Calculated properties

Task: estimate the r²SCAN+rVV10 result for In2SnO2 (I4/mmm).
Answer: mean atomic volume 19.9 Å3/atom

Task: estimate the r²SCAN result for Ca2Ag(PO4)2 (P-1).
Answer: highest magnetic moment on any atom 0.44 Bohr magnetons, saturation magnetic polarisation J_s 0.00 T and energy by which FM order is favored over the best competing order -43 meV per magnetic atom

Q: What does r²SCAN+DMFT at 600 K with a fixed double counting, paramagnetic give for Mn3AlC (Pm-3m) (double counting: fixed, bands: r2scan, kelvin: 600)?
A: The paramagnetic DMFT band gap is 0.0 eV, the largest long-lived local moment along one axis in paramagnetic DMFT is 1.00 Bohr magnetons and the largest unscreened (instantaneous) local moment along one axis within DMFT is 2.10 Bohr magnetons.

Q: What does r²SCAN give for a (118)-oriented Ta5Re2Os8Al5 surface (I4/mmm)?
A: The γ_surf is 3.21 J m-2.

Task: estimate the r²SCAN result for TiV2N3 (P-3m1).
Answer: magnetic moment per atom 0.00 μB per atom

Task: estimate the r²SCAN+rVV10 result for SnIrTeSe6 (P-31c).
Answer: computed energy band gap 0.00 eV

Q: What does r²SCAN give for NaNbN2 (R-3m)?
A: The rigidity modulus is 103 GPa and the Young's modulus E is 249 GPa.

Task: estimate the HSE result for thiospinel CoRh2S4 (Fd-3m).
Answer: computed energy band gap 1.44 eV

Task: estimate the r²SCAN result for Ti3N (R-3).
Answer: mean atomic volume 13.8 Å3/atom

Q: What does r²SCAN give for the (112) surface of Ag3In(PO4)2 (C2/m)?
A: The γ_surf is 0.62 J m-2.

Q: What does r²SCAN give for Cu2PtSi (Pmmn)?
A: The mean atomic volume is 12.6 Å3/atom.

Q: What does r²SCAN give for Hf2TaC2N (P-3m1)?
A: The ρ_calc is 13.60 g/cm³, the decomposition energy (negative if stable) is -15 meV/atom, the cohesive energy per atom is 8.07 eV atom⁻¹ and the D(E_F) is 0.23 per eV per atom.

Task: estimate the r²SCAN result for Sr5GeAs2 (Pnma).
Answer: mean atomic volume 38.7 Å3/atom

Q: What does r²SCAN give for Y2TaO5 (P-1)?
A: The mean atomic volume is 13.1 Å3/atom.

Task: estimate the r²SCAN result for LiMn2Sn (I4/mmm).
Answer: ρ_calc 5.76 g/cm³, cohesive energy per atom 2.93 eV atom⁻¹ and D(E_F) 0.71 per eV per atom

Task: estimate the r²SCAN result for the (110) surface of BaB4O7 (Pmn21).
Answer: γ_surf 0.92 J m-2

Q: What does r²SCAN give for W6Ge (P2_1/m)?
A: The magnetic moment per atom is 0.00 μB per atom.

Q: What does r²SCAN give for Lu2TiTa2Ru10Sn5 (I4/mmm)?
A: The magnetic moment per atom is 0.00 μB per atom.

Task: estimate the PBEsol+DMFT at 600 K, paramagnetic result for BaCrS3 (Immm) (double counting: following, bands: pbesol, kelvin: 600).
Answer: DMFT band gap in the paramagnetic phase 0.0 eV, effective mass enhancement from dynamical mean-field theory 2.26, DMFT electronic specific heat coefficient per formula unit 6.6 mJ/(mol K²), largest long-lived local moment along one axis in paramagnetic DMFT 1.07 Bohr magnetons and largest unscreened (instantaneous) local moment along one axis within DMFT 2.06 Bohr magnetons

Q: What does r²SCAN give for In2C (I-4m2)?
A: The magnetic moment per atom is 0.00 μB per atom.

Task: estimate the r²SCAN+rVV10 result for HfSbPS6 (P-1).
Answer: ρ_calc 3.74 g/cm³ and cohesive energy per atom 4.25 eV atom⁻¹

Q: What does r²SCAN give for InHfSbS5 (P2_1/m)?
A: The formation energy per atom is -1.00 eV atom⁻¹.

Task: estimate the r²SCAN+rVV10 result for TiSiOF6 (P2_1/c).
Answer: formation energy per atom -3.48 eV atom⁻¹

Q: What does r²SCAN give for Ba3O2(O2) (I4/mmm)?
A: The computed min. direct gap is 2.14 eV.